First-principles data

Compound; Space group; System; Method; Remark; Result
bixbyite In2O3; Ia-3; Mg on In's site next to a vacancy of O, charge +2, spin 1/2, on the In site with 6 O at a mean 2.19 Å, about C1 symmetry, nucleus: In with 6 O at 2.17 to 2.19 Å, 3.68 Å from the atom with the most spin; PBEsol on HSE06 geometries; -; "e²Qq/h of ¹¹⁵In 145 MHz; spin density integrated over the atom's Voronoi cell -0.003 electrons"
monoclinic IGZO; P2/m, #10; silicon-vacancy pair (Si(Ga)–Va(Ga)), Ga and Zn ordered in rows, charge -1, spin 1/2, about C1 symmetry, nucleus: In with 6 O at 2.09 to 2.29 Å, 4.83 Å from the atom with the most spin; HSE06; this charge is never the stable one; "e²Qq/h of ¹¹⁵In 221 MHz; EFG asymmetry parameter η 0.62; spin density integrated over the atom's Voronoi cell 0.000 electrons"